{"compound": "Rb4BeP2", "system": "(11-20) surface slab, thickness ≈ 9 Å, indices referred to the ordered cell, Sn substituted for the outermost Be", "method": "HSEsol", "electron affinity [eV]": 2.33}
{"compound": "Ac2S2Te (10-11)", "space_group": "P-3m1, #164", "system": "11.1 Å thin film", "method": "HISS", "electron affinity [eV]": 1.49}
{"compound": "Ga2AlAsSe3", "space_group": "Cm", "system": "(010) surface, 9.7 Å film", "method": "PBEsol", "remark": "doubtful: the cell's symmetry or starting geometry may have kept it from a lower structure", "electron affinity [eV]": 4.20}
{"compound": "CsCl2 (010)", "space_group": "C2/m, #12", "system": "9.4 Å thin film", "method": "HSE06", "electron affinity [eV]": 3.77}
{"compound": "Ga5PAs2Sb2", "space_group": "I-4m2", "system": "(100) surface, 4.1 Å film", "method": "HSE06", "electron affinity [eV]": 3.71}
{"compound": "ZnBr2", "system": "sheet", "method": "r²SCAN", "electron affinity [eV]": 3.17}
{"compound": "YInSe3 (100)", "space_group": "P2_1/m, #11", "system": "7.0 Å thin film", "method": "HSE06", "electron affinity [eV]": 3.43}
{"compound": "InGaSb2", "space_group": "Pmn21", "system": "(100) surface, 11.1 Å film", "method": "HSEsol", "electron affinity [eV]": 3.87}